DFT results

Si(110), with one H on each top Si atom versus amorphous SiO2 with 4.1 OH per nm², initial uptake of SiHCl3 with no inhibitor, precursor pressure of 10 Pa by transition-state theory on HSE06-D3(BJ)//r2SCAN+rVV10 (no better than guessing on published processes) (remark: r2SCAN+rVV10 missed its lab check on sticking probabilities; first steps on ideal surfaces, not a film's selectivity; one patch of a glass that a learned potential made; the limits are for a further step that takes 1 s or no time; the slab has a lower form; this approach missed its lab check on selectivity) => lower limit of log10 of the uptake rate on H-terminated Si(110) over that on SiO2 (400 °C) -12.9, lower limit of log10 of the uptake rate on H-terminated Si(110) over that on SiO2 (500 °C) -11.0, lower limit of log10 of the uptake rate on H-terminated Si(110) over that on SiO2 (600 °C) -9.5, upper limit of log10 of the uptake rate on H-terminated Si(110) over that on SiO2 (400 °C) -8.6, upper limit of log10 of the uptake rate on H-terminated Si(110) over that on SiO2 (500 °C) -7.2, upper limit of log10 of the uptake rate on H-terminated Si(110) over that on SiO2 (600 °C) -6.2